Calculated properties

HSE06 predicts that triclinic Sn₁₂HfSr₃O₁₆ in No. 1 has a theoretical bandgap of 0.5 eV.

the study of adsorption in HSE06 (starting from r2SCAN's structures) gives the (001) surface plane of orthorhombic Y₂CaO₄ in No. 62 a F adsorption energy (HSE06) of 0.62 eV.